Formula; Symmetry; System; Method; Remark; Result
low-density a-InGaZnO4 model with ρ = 5.24 g·cm⁻³; -; "O atom (bonded to 3 In; to 4 In without the defect; 3.01 Å from the defect) at an O vacancy holding one H (charge -1; as H on metal; the missing O was bonded to 2 In and 1 Ga; nearest metals Ga at 1.8 Å, In at 2.2 Å, In at 2.5 Å, Ga at 3.2 Å and In at 3.5 Å)"; HSE06 on r2SCAN geometries; "such values missed their lab check; a learned potential made the glass; metals trap two of the electrons, and in HSE06 such forms are almost never as stable as charge +1; includes a lasting rearrangement of the glass"; ¹⁷O C_Q 5.70 MHz
quartz (silicon(IV) oxide); P3221; copper dopant on a silicon site (Cu_Si), charge -1, spin 1, about C2 symmetry, nucleus: O with 1 Si at 1.58 Å and 1 Cu at 1.81 Å, 1.81 Å from the atom with the most spin, mean of 2 alike; HSE06; -; "oxygen-17 hyperfine interaction tensor eigenvalue closest to zero -3.47 MHz; intermediate-magnitude principal value of the ¹⁷O hyperfine tensor -9.51 MHz; principal component of A(¹⁷O) with the largest absolute value -36.9 MHz; core-polarization contribution to the ¹⁷O isotropic hyperfine coupling constant 10.9 MHz"